Calculated properties

Q: What does r2SCAN give for Hf₄Se₁₀Zr (space group C2/m, No. 12) (remark: doubtful: it includes the strain energy of another functional's geometry)?
A: The E_f is -1.56 eV/atom.